Calculated properties

DFT-r2SCAN predicts that fluorine in an interstitial position (F_i) in La3Co in Pnma, orthorhombic has a binding energy of a single interstitial F atom of 5.65 eV, a relaxation volume Ω_rel of an interstitial fluorine atom of 3.4 Å^3 and a total magnetic moment of the cell with one extra F atom relative to the pristine cell of 0.58 Bohr magnetons.

DFT-r2SCAN gives fluorine in an interstitial position (F_i) in Co2Al5 in P63/mmc, hexagonal a binding energy of a single interstitial F atom of 1.94 eV, a relaxation volume Ω_rel of an interstitial fluorine atom of 9.1 Å^3 and a total magnetic moment of the cell with one extra F atom relative to the pristine cell of 0.00 Bohr magnetons.

DFT-r2SCAN gives fluorine in an interstitial position (F_i) in Co24Pt5 in I-43m, cubic a binding energy of a single interstitial F atom of 0.30 eV, a relaxation volume Ω_rel of an interstitial fluorine atom of 12.9 Å^3 and a total magnetic moment of the cell with one extra F atom relative to the pristine cell of 0.43 Bohr magnetons.

DFT-r2SCAN gives fluorine in an interstitial position (F_i) in cobalt monoboride (CoB) in Pnma, orthorhombic a binding energy of a single interstitial F atom of -4.10 eV, a relaxation volume Ω_rel of an interstitial fluorine atom of 16.0 Å^3 and a total magnetic moment of the cell with one extra F atom relative to the pristine cell of 1.69 Bohr magnetons.

DFT-r2SCAN gives fluorine in an interstitial position (F_i) in ordered Mg0.5Cd0.5O in R-3m, rhombohedral (remark: with the framework broken) a binding energy of a single interstitial F atom of -0.84 eV.

DFT-r2SCAN gives fluorine in an interstitial position (F_i) in ordered Hf0.5Ti0.5Pd3 in P63/mmc, hexagonal a binding energy of a single interstitial F atom of 1.00 eV, a relaxation volume Ω_rel of an interstitial fluorine atom of 14.9 Å^3 and a total magnetic moment of the cell with one extra F atom relative to the pristine cell of 0.00 Bohr magnetons.

DFT-r2SCAN predicts that fluorine in an interstitial position (F_i) in Ta3GaC in Cmcm, orthorhombic has a binding energy of a single interstitial F atom of 1.43 eV, a relaxation volume Ω_rel of an interstitial fluorine atom of 7.7 Å^3 and a total magnetic moment of the cell with one extra F atom relative to the pristine cell of 0.00 Bohr magnetons.

DFT-r2SCAN gives interstitial F in HfZr5C4 in C2/m a binding energy of a single interstitial F atom of 4.96 eV, a relaxation volume Ω_rel of an interstitial fluorine atom of 1.0 Å^3 and a total magnetic moment of the cell with one extra F atom relative to the pristine cell of 0.00 Bohr magnetons.

DFT-r2SCAN gives fluorine in an interstitial position (F_i) in andalusite-type Al2GeO5 (remark: with the framework broken) a binding energy of a single interstitial F atom of 0.50 eV.

DFT-r2SCAN predicts that fluorine in an interstitial position (F_i) in Hf6N5 in C2/m, monoclinic has a binding energy of a single interstitial F atom of 2.60 eV, a relaxation volume Ω_rel of an interstitial fluorine atom of 5.4 Å^3 and a total magnetic moment of the cell with one extra F atom relative to the pristine cell of 0.00 Bohr magnetons.

DFT-r2SCAN gives fluorine in an interstitial position (F_i) in D03 Ta3W in Fm-3m, cubic a binding energy of a single interstitial F atom of 0.99 eV, a relaxation volume Ω_rel of an interstitial fluorine atom of 10.3 Å^3 and a total magnetic moment of the cell with one extra F atom relative to the pristine cell of 0.00 Bohr magnetons.

BEEF-vdW gives fluorine in an interstitial position (F_i) in Nb5Ge in Cmmm, orthorhombic (remark: in a cell of 12 atoms) a binding energy of a single interstitial F atom of 1.40 eV and a relaxation volume Ω_rel of an interstitial fluorine atom of 11.0 Å^3.